Calculated properties

Zr, film with its surfaces parallel to the (0001) planes, about 8 Å thick, with Fe for the outermost Zr by PBE => DOS within ~0.2 eV of EF 1.508 states/eV per atom, spin polarization near EF -76.35 %, highest spin moment of any atom 2.527 Bohr magnetons
HfSbCl (P3m1), two-dimensional structure, 1 layer by PBE+D3(BJ) => DOS within ~0.2 eV of EF 0.540 states/eV per atom
(010)-oriented WRuP2 surface (Pmn21), 17.4 Å film by PBEsol => DOS within ~0.2 eV of EF 0.607 states/eV per atom
HfSnSe3Te (Cm) by WC => DOS within ~0.2 eV of EF 0.285 states/eV per atom